Simulation summary

Calculations on OH⁻ attack on Si(SiH3)3–Br (molecular model of silicon after a halogen etch) in water with rupture of the Si–Br bond (3 further explicit waters, etchant at 1 mol/L, direct path with no adduct) with PBE0-D3(BJ)/SMD//B3LYP-D4 (remark: this method missed its lab check; no saddle was found, so a constrained structure stands in for it; in ωB97M-V/SMD it lies below a neighboring minimum, so is no barrier from that side) yield a ΔG‡ relative to separated reactants (Si-O forming, Si-Br breaking, H transfer, 25 °C) of 34.9 kJ/mol.

With ωB97M-V/SMD//B3LYP-D4, we obtain for wet-chemical oxidation of the Ge-H bond in GeH3-H with aqueous PAA (peracetic acid) (3 further explicit waters, etchant at 1 mol/L, one-step oxidation) (remark: this method missed its lab check; probably too high, as this functional overestimates saddles with a long O-O bond) a Gibbs free energy of the transition state (Ge–O and H–O formation, Ge–H and O–O cleavage) relative to the separated reactants at 25 °C of 136.0 kJ/mol.

With PBE0-D3(BJ)/SMD//B3LYP-D4, we obtain for the Nb-O hydrolysis step in acidic wet etching of Nb2O5 (modeled by the NbO(OH)2-ONbO(OH)2 cluster) with aqueous H3O⁺ (3 further explicit waters, etchant at 1 mol/L, hydrolysis) (remark: this method missed its lab check; in ωB97M-V/SMD it lies below a neighboring minimum, so is no barrier from that side; includes the metal's uptake of water; the metal may hold too few waters; forms with a further bridge, which can be much lower, were left out) a Gibbs energy of activation Δ‡G from separated reactants (niobium–oxygen bond cleavage, T = 25 °C) of 36.9 kJ/mol.

With ωB97M-V/C-PCM//B3LYP-D4, we obtain for cleavage of the Si–O bond in Si(CH3)2(OH)-OSi(OH)3, a molecular model of low-k organosilicate glass, by aqueous H3PO4 (3 further explicit waters, etchant at 1 mol/L, direct path with no adduct) (remark: this method missed its lab check) a relative free energy of the TS (Si-O formation, Si-O cleavage and 2 H transfers, separated reactants = 0, 25 °C) of 95.6 kJ/mol and a ΔGPC relative to isolated reactants (T = 25 °C) of 12.5 kJ/mol.

With r2SCAN-D4/SMD//B3LYP-D4, we obtain for the aqueous cleavage of the Zr-N bond of Zr(OH)3-NHZr(OH)3 (a cluster model of the oxidised surface of a nitride of Zr) by OH⁻ (3 further explicit waters, etchant at 1 mol/L, hydrolysis) (remark: this method missed its lab check; no saddle was found, so a constrained structure stands in for it; includes the metal's uptake of water; the metal may hold too few waters; forms with a further bridge, which can be much lower, were left out) a Gibbs energy of activation Δ‡G from separated reactants (zirconium–nitrogen bond cleavage, T = 25 °C) of -109.2 kJ/mol.

Calculations on the aqueous oxidation of the Ge-H bond of Ge(GeH3)2(OH)-H (a cluster model of germanium) by H2O2 (3 further explicit waters, etchant at 1 mol/L, one-step oxidation) with ωB97M-V/C-PCM//B3LYP-D4 (remark: this method missed its lab check; probably too high, as this functional overestimates saddles with a long O-O bond) yield a Gibbs energy of the transition state relative to the separated reactants (Ge-O forms, H-O forms, Ge-H breaks, O-O breaks and H transfer, 25 °C) of 158.0 kJ/mol.

With ωB97M-V/C-PCM//B3LYP-D4, we obtain for the aqueous oxidation of the Ge-Ge bond of GeH2(GeH3)-GeH3 (a cluster model of germanium) by H2O2 with F⁻ (3 further explicit waters, etchant at 1 mol/L, its parts already together, one-step oxidation) (remark: this method missed its lab check; probably too high, as this functional overestimates saddles with a long O-O bond) a Gibbs energy of the transition state relative to the separated reactants (2 Ge-O bonds form, Ge-Ge breaks, O-O breaks and 2 H transfers, 25 °C) of 182.5 kJ/mol.

With ωB97M-V/SMD//B3LYP-D4, we obtain for the aqueous oxidation of the Ge-H bond of GeH2(GeH3)-H (a cluster model of germanium) by HO2⁻ (3 further explicit waters, etchant at 1 mol/L, one-step oxidation) (remark: this method missed its lab check; probably too high, as this functional overestimates saddles with a long O-O bond) a Gibbs free energy of the transition state (Ge–O and H–O formation, Ge–H and O–O cleavage) relative to the separated reactants at 25 °C of 139.9 kJ/mol.

With PBE0-D3(BJ)/SMD//B3LYP-D4, we obtain for the aqueous cleavage of the Si-Br bond of SiH3-Br by OH⁻ (3 further explicit waters, etchant at 1 mol/L, direct path with no adduct) (remark: this method missed its lab check; no saddle was found, so a constrained structure stands in for it; in ωB97M-V/SMD it lies below a neighboring minimum, so is no barrier from that side) a ΔG‡ relative to separated reactants (Si-O forming, Si-Br breaking, H transfer, 25 °C) of 30.4 kJ/mol.

With ωB97M-V/C-PCM//B3LYP-D4, we obtain for Ti-O bond scission by aqueous OH⁻ in Ti(OH)3-OSi(OH)3 (a model cluster for Ti silicate) (3 further explicit waters, etchant at 1 mol/L, hydrolysis) (remark: this method missed its lab check; the vibrations don't confirm a saddle; includes the metal's uptake of water; the metal may hold too few waters; forms with a further bridge, which can be much lower, were left out) a Gibbs energy of activation Δ‡G from separated reactants (titanium–oxygen bond cleavage, T = 25 °C) of -23.0 kJ/mol.

With ωB97M-V/SMD//B3LYP-D4, we obtain for the aqueous oxidation of the Ge-Ge bond of GeH3-GeH3 (a cluster model of germanium) by HO2⁻ (3 further explicit waters, etchant at 1 mol/L, one-step oxidation) (remark: this method missed its lab check; probably too high, as this functional overestimates saddles with a long O-O bond) a Gibbs energy of the transition state relative to the separated reactants (2 Ge-O bonds form, Ge-Ge breaks, O-O breaks and H transfer, 25 °C) of 122.6 kJ/mol.

With PBE0-D3(BJ)/SMD//B3LYP-D4, we obtain for the aqueous cleavage of the Ge-H bond of GeH(GeH3)2-H (a cluster model of germanium) by water (helped by H3PO4) (3 further explicit waters, etchant at 1 mol/L, direct path with no adduct) (remark: this method missed its lab check) a transition-state Gibbs energy with respect to the separated reactants at 25 °C (Ge-O bond forming, Ge-H bond breaking, 3 hydrogen transfers) of 151.3 kJ/mol and a ΔGPC relative to isolated reactants (T = 25 °C) of 25.4 kJ/mol.